Computed values

With harmonic transition-state theory on optB88-vdW//rev-vdW-DF2, we obtain for the reaction MoCp(CO)* → Mo(CO)* + (Cp)* on Mo(321) (remark: the same calculation in rev-vdW-DF2 missed its lab check on barriers; the barrier may be far too high, as the path may not begin at the reactant's lowest pose; DFT didn't follow the whole path) a decadic logarithm of the forward rate coefficient in s⁻¹ at 200 °C of 3.7, a decadic logarithm of the forward rate coefficient in s⁻¹ at 300 °C of 5.3, a decadic logarithm of the forward rate coefficient in s⁻¹ at 400 °C of 6.5 and a log10 of the site-normalized backward rate constant in s⁻¹ at unit coverages, 300 °C of 6.3.
With harmonic transition-state theory on optB88-vdW//rev-vdW-DF2, we obtain for the reaction Al(CH3)2BrCl* + TiBr3* → Ti(CH3)Br3* + Al(CH3)BrCl* on Al-terminated Al3Ti(110) (remark: the same calculation in rev-vdW-DF2 missed its lab check on barriers; the program warned about an electronic state; the saddle is only one stage's, and another may be higher; DFT didn't follow the whole path) a log10 of the forward rate constant in s⁻¹ at 200 °C, per site at unit coverages of 2.2, a log10 of the forward rate constant in s⁻¹ at 300 °C, per site at unit coverages of 3.9 and a log10 of the forward rate constant in s⁻¹ at 400 °C, per site at unit coverages of 5.1.